Computed values

Crystal, Space group, Case, Method, Result
Ni-Ag-Cu-In compound Ni3AgCuIn, "P-6m2, #187", -, PBEsol, lattice constant a 4.248 Å; lattice constant c 5.088 Å; density 9.654 g/cm³; mean distance to the nearest neighbour 2.483 Å; shortest distance from Cu to its first shell of neighbours 2.453 Å; longest distance from Cu to its first shell of neighbours 2.763 Å
ScCrH2, Pmmm, -1% uniaxial strain along [001], PBE, density of states within about 0.2 eV of the Fermi level 0.394 states/eV per atom; mean Fermi velocity 3.351 10⁵ m/s; spin polarisation near the Fermi level -14.64 %; largest spin moment on one atom 1.765 μB